Calculated properties

formula, space group, system, theory, electronic density of states near the Fermi level (within about 0.2 eV) [states/eV per atom], strain energy [meV per atom], direction-averaged in-plane stress σip (positive for tension) [GPa]
Pd2SeTe, P-6m2, -1% biaxial strain in the (0001) plane, GGA-PBE, 0.543, 1.717, -1.387